DFT results

formula & case & method & remark & quadrupole coupling C_Q of ¹⁷O [MHz] \\
\hline
InGaZnO$_{4}$ (amorphous) & O atom (bonded to 2 In and 2 Ga at 1.82 to 2.61 Å), quenched structure 7, no defects & HSE06 on r²SCAN geometries & such values missed their lab check; a learned potential made the glass & 3.47 \\